Calculated properties

formula & symmetry & system & theory & remark & result \\
\hline
ordered BeSe0.5S0.5 & P-4m2, #115 & - & DFT-r2SCAN & - & electronic permittivity by r2SCAN 5.27 \\
ordered Mg0.25Hg0.25Zn0.5S & I-42m, #121 & sodium interstitial defect & the study of a defect (r²SCAN, against HSE06's band edges, with one trapped carrier's self-interaction removed) & - & defect's formation energy in mid-gap, under the growth that favours it 1.32 eV; interstitial's formation energy in mid-gap, from its element -0.52 eV \\
Cu4Dy4K2S9 & C2/m, #12 & - & DFT-HSE06 & 4f levels left out & calculated band gap 1.8 eV \\
Ti4BeN2 & Cmcm & - & DFT-r2SCAN & - & formation energy -1.3 eV per atom \\
Sc2MoO6 & P321 & - & DFT-HSE06 & - & calculated least direct gap 3.78 eV; calculated band gap with spin-orbit coupling 3.65 eV \\
RhCu2 & P-3m1 & - & r²SCAN+rVV10 & the magnetic order is undecided & largest atomic moment 0.28 μB; magnetisation 0.00 T; size of the spin polarisation at Fermi level 0.00 %; lead of parallel spins over the best other order -1 meV per magnetic atom \\
Ca4MnO5 & R-3m, #166 & - & r²SCAN+U & - & bulk modulus 124 GPa \\
Cu4GdY & Imm2, #44 & - & DFT-r2SCAN & - & bulk modulus 85 GPa \\